a-Ga-Zn-O (cation ratio Ga:Zn = 2:1), Ga atom (bonded to 4 O; 3.33 Å from the defect) at interstitial H (charge -1; as H on metal; nearest metals Ga at 1.6 Å, Zn at 2.5 Å, Zn at 3.0 Å, Zn at 3.1 Å and Zn at 3.2 Å)
functional: DFT (r2SCAN)
remark: not checked against measurements; a learned potential made the glass; usually not the lowest form at this charge; without the cell's charged background, about 0.2 eV higher per unit of positive charge; with the core hole its sign may differ
Ga 1s binding energy shift without final-state effects, relative to the Ga average in the defect-free film: 0.33 eV
initial-state Ga 1s core-level binding energy shift relative to the same atom in the defect-free structure: 0.21 eV

HCOOH adsorbed on Ir(111) precovered with 1.9 (Cp) per nm², 1.61 nm² cell
functional: RPBE//rev-vdW-DF2
remark: the same calculation in rev-vdW-DF2 missed its lab check on clean surfaces; the layer has a lower arrangement that the search missed
Ead (negative = bound): 0.29 eV

gaseous OsH2, name: osmium dihydride
functional: G0W0@ωB97X-D3(BJ)//ωB97X-D3(BJ)
remark: not checked against measurements
IE of occupied level 1, numbered from the top with degenerate levels merged: 7.9 eV
IE of occupied level 2, numbered from the top with degenerate levels merged: 8.8 eV
IE of occupied level 3, numbered from the top with degenerate levels merged: 9.5 eV
IE of occupied level 4, numbered from the top with degenerate levels merged: 9.6 eV
IE of occupied level 5, numbered from the top with degenerate levels merged: 11.6 eV
IE of occupied level 6, numbered from the top with degenerate levels merged: 11.9 eV

antipolar orthorhombic (Pbca) HfO2 with N on 3.12% of the anion sites and H on 3.12% of the anion sites, no external stress, supercell composition Hf32O60N2H2
functional: HSE06 on r2SCAN+rVV10 geometries
remark: not checked against measurements
ΔE vs. Pca2_1: -13.9 meV per formula unit

single Ni adatom on monolayer h-BN under 3% of biaxial tension
functional: r2SCAN+rVV10
shortest adatom–N bond length at the saddle point of the hop with the lowest activation energy: 2.06 Å
elevation above the unadsorbed surface's outermost atom at the activated state of the easiest hop: 1.52 Å
Bader charge at the transition state of the lowest-barrier hop: 0.25 e
absolute Hirshfeld spin moment of the adatom at the saddle point of the easiest hop: 0.03 μB

Si diffusion along the Σ17 (530)[001] symmetric tilt grain boundary in bcc Mo
functional: RPBE
remark: the same calculation in r2SCAN missed its lab check
Si–V pair migration energy along [001] (Mo sites): 1.54 eV
Si–V pair migration energy along [3-50] (Mo sites): 1.93 eV
diffusion barrier of the Si interstitial or interstitialcy along [001]: 1.64 eV
diffusion barrier of the Si interstitial or interstitialcy along [3-50]: 2.25 eV

wurtzite AlN [P63mc], Ga_Al–Va_N pair, spin magnetic moments of 0 and 1 μB in charge states +3 and +2, respectively
functional: HISS
remark: such values missed their lab check
vertical optical emission energy, conduction band to defect, charge +3 before capture: 4.04 eV
Franck-Condon photoionization energy for electron release from charge +2: 6.47 eV
vertical PL energy, valence band hole captured by the defect at q = +2: 0.14 eV
vertical excitation energy from the VBM to the defect level, initial charge state +3: 2.58 eV

transition state of the gas-phase protolysis SiH(N(CH3)2)3 + CH3OH → Si(N(CH3)2)3(OCH3) + H2, singlet reaction channel
functional: ωB97X-D3(BJ)
length of the Si-H bond being cleaved: 1.79 Å
MBO(Si–H) for the breaking bond: 0.54
length of the H-O bond being cleaved: 1.09 Å
MBO(H–O) for the breaking bond: 0.58
length of the developing silicon–oxygen bond: 1.91 Å
Mayer bond order of the forming Si-O bond: 0.58